## monoclinic Sc₃In₂N₅ [C2/m], C_N center (next to 4 In and 2 Sc), 1 in 15
DFT-PBE results
lattice parameter a: 10.79 Å
b: 3.248 Å
unit cell dimension c: 7.958 Å
average bond length at the dopant site (6 nearest neighbors): 2.320 Å
volume change per atom: 0.835 %